First-principles data

Compound & Symmetry & Functional & Result \\
\hline
tetragonal Cu$_2$ZnBr$_4$ (copper zinc bromide) & P$\bar{4}$2m & PBEsol+D3(BJ)-ATM & C$_{13}$ 30.64 GPa; C$_{33}$ 43.32 GPa; C$_{44}$ 20.34 GPa; ν (Hill average) 0.337; polycrystalline longitudinal sound velocity 3.123 km s⁻¹; speed of sound (shear waves, polycrystal) 1.550 km s⁻¹ \\
tetragonal LaMn$_2$AlGaB & P4mm & DFT (PBEsol) & C$_{13}$ 61.12 GPa; C$_{33}$ 194.8 GPa; C$_{44}$ 92.91 GPa; largest on-site spin moment 1.287 μB; ν (Hill average) 0.210; polycrystalline longitudinal sound velocity 6.181 km s⁻¹ \\
rhombohedral ZnCd$_4$Se$_5$ (zinc cadmium selenide) & R3m & DFT (PBEsol) & C$_{13}$ 38.04 GPa; C$_{33}$ 90.41 GPa; C$_{44}$ 14.58 GPa; ν (Hill average) 0.358; polycrystalline longitudinal sound velocity 3.682 km s⁻¹; speed of sound (shear waves, polycrystal) 1.733 km s⁻¹ \\
Nb2RuCo & P4/mmm & DFT (PBEsol) & C$_{13}$ 212.0 GPa; C$_{33}$ 334.4 GPa; C$_{44}$ 67.45 GPa; ν (Hill average) 0.398; polycrystalline longitudinal sound velocity 5.588 km s⁻¹; speed of sound (shear waves, polycrystal) 2.304 km s⁻¹ \\
hexagonal LaZr$_3$ intermetallic & P$\bar{6}$m2 & HSE06 hybrid DFT & C$_{13}$ 37.95 GPa; C$_{33}$ 121.9 GPa; C$_{44}$ 23.61 GPa; ν (Hill average) 0.286; polycrystalline longitudinal sound velocity 4.146 km s⁻¹; speed of sound (shear waves, polycrystal) 2.268 km s⁻¹ \\
tetragonal Ba$_2$Ag$_2$SeTeBr$_2$ & P4mm & HISS+SOC & C$_{13}$ 25.93 GPa; C$_{33}$ 40.68 GPa; C$_{44}$ 14.14 GPa; ν (Hill average) 0.323; polycrystalline longitudinal sound velocity 2.925 km s⁻¹; speed of sound (shear waves, polycrystal) 1.496 km s⁻¹ \\
rhombohedral RbGeP & R3m & DFT (PBEsol) & C$_{13}$ 15.74 GPa; C$_{33}$ 75.52 GPa; C$_{44}$ 22.67 GPa; ν (Hill average) 0.224; polycrystalline longitudinal sound velocity 4.258 km s⁻¹; speed of sound (shear waves, polycrystal) 2.540 km s⁻¹ \\
rhombohedral In$_4$AlAsP$_4$ & R3m & DFT (PBEsol) & C$_{13}$ 38.37 GPa; C$_{33}$ 128.2 GPa; C$_{44}$ 28.55 GPa; ν (Hill average) 0.291; theoretical Vickers hardness (H$_v$, empirical model) 4.962 GPa; polycrystalline longitudinal sound velocity 4.934 km s⁻¹ \\